r²SCAN+rVV10 run on adsorbed Ir cluster of 5 atoms on alpha-cristobalite SiO2 (101) having 4.9 Si-CH3 terminations per nm², most stable isomer lying flat on the surface (remark: the flat form isn't level) finished: shortest Ir-Ir distance within the cluster = 2.34 Å, shortest distance to a surface H atom = 1.91 Å, net Bader charge on the cluster = -0.03 e, net Hirshfeld spin moment on the cluster = 1.0 μB, adhesion energy against the free cluster frozen in this shape (positive if bound) = 1.35 eV